InLi₂Sb [P4/mmm], ε_biax = +2.4% in the (001) plane | revPBE (remark: doubtful) | avg. Fermi velocity vF 9.140 10⁵ m/s